Computed values

Ti8CN4 (space group P-4m2) by r²SCAN -> spectral width of the hyperbolic regime 0.00 eV, mean imaginary part of the interband dielectric function from 800 to 2500 nm 39
Zr$_{4}$N$_{3}$ (space group C2/m) by r²SCAN -> spectral width of the hyperbolic regime 0.00 eV, mean imaginary part of the interband dielectric function from 800 to 2500 nm 22